DFT results

(10-110) VMgO2 surface [#166], O termination above MgV
functional: r2SCAN+U
moment within spheres of topmost atoms (V): 1.42 μB

(111) Heusler InMnCu2 surface, half a plane of In termination above Cu
functional: r²SCAN
moment within spheres of topmost atoms (Mn): 3.98 μB

(100) MoSr2O4 surface [#61], half a plane of O termination above Sr2MoO2
functional: r2SCAN+U
moment within spheres of topmost atoms (Mo): 0.86 μB

(11-1) GaCu2CaF8 surface [#12], half a plane of Ca termination above F
functional: r²SCAN
moment within spheres of topmost atoms (Cu): 0.33 μB

(100) N2H7VO5P surface [#4], H termination above H and H
functional: r2SCAN+U+rVV10
moment within spheres of topmost atoms (V): 0.71 μB

(001) Cr3Mo2C2 surface [#12], half a plane of Cr termination above Mo
functional: r²SCAN
moment within spheres of topmost atoms (Cr): 2.89 μB

(01-12) Fe7W6 mu phase surface, half a plane of Fe termination above W, Fe and W2Fe2
functional: r²SCAN
moment within spheres of topmost atoms (Fe): 3.04 μB

Ag2Zn2F7 [Fd-3m], (110) surface, ending in half a plane of AgZn over 2 F
functional: r²SCAN
moment within spheres of topmost atoms (Ag): 0.48 μB